Ta<sub>4</sub>WTi (space group P4/mmm); PET-MAD-S 1.6 (machine-learned potential); mean atomic volume: 17.5 Å³/atom
ZrMo<sub>3</sub>Ge<sub>2</sub> (space group I4mm); DFT (r2SCAN); ρ<sub>0λ</sub> along c: 75.00 10⁻¹⁶ Ω m²
V2MoS5Te (space group P3m1); rVV10; near-Fermi-level density of states (DOS, window half-width ≈ 0.2 eV): 0.399 states/eV per atom; spin polarization near the Fermi level: -56.35 %; maximum local spin moment: 0.739 μ_B
KNa<sub>2</sub>BiBr<sub>6</sub> (space group R3); DFT (LDA); wavenumber of the lowest-lying optical phonon at the Brillouin zone centre (negative if imaginary): 40.90 cm-1
BaNi2Ga2 (space group I4/mmm); SevenNet-0 (machine-learned potential); mean atomic volume: 19.3 Å³/atom
SrPbS<sub>2</sub> (space group R-3m); hybrid DFT (HSE06); enthalpy of formation: -1.42 eV/atom
Ag2Ga2SeTe3 (space group C2); HISS; calculated band gap E<sub>g</sub>: 1.67 eV
Ba<sub>2</sub>AlNbO<sub>6</sub> (barium aluminum niobate) (space group Fm-3m), -1.2% uniaxial deformation along [111]; DFT-PBEsol; static dielectric constant κ: 25.4